{"compound": "tetragonal GeC", "space_group": "P42/mnm", "method": "WC", "average electron effective mass [m_e]": 0.36}